Calculated properties

## Rb3Lu(PO4)2 (P-3)
DFT (r2SCAN) results
energy of formation: -2.79 eV/atom

## thallium calcium bromide (Cmcm)
DFT (r2SCAN) results
energy of formation: -1.80 eV/atom

## LuYBi2O6 (R3)
r2SCAN+D4 results
energy of formation: -2.58 eV/atom

## K2BF5 (P21/c)
r2SCAN+rVV10 results
energy of formation: -3.18 eV/atom

## LuCsF4 (Cmcm)
DFT (r2SCAN) results
energy of formation: -3.92 eV/atom

## AlMo2Nb (P42/mmc)
DFT (r2SCAN) results
energy of formation: -0.26 eV/atom

## Cu3Cl4 (I-42m)
DFT (r2SCAN) results
energy of formation: -0.69 eV/atom

## NiLuPH (P4/nmm)
DFT (r2SCAN) results
energy of formation: -0.99 eV/atom